{"formula": "Hf₃VCN₂", "sg": "I4mm", "xc": "r2SCAN", "300 K lattice-scattering resistivity in the basal plane [μΩ cm]": 81.54, "c-axis resistivity due to electron-phonon scattering at 300 K [μΩ cm]": 101.0, "electron-phonon coupling strength λ": 0.777, "electron mean free path (EMFP) at 300 K [nm]": 2.004}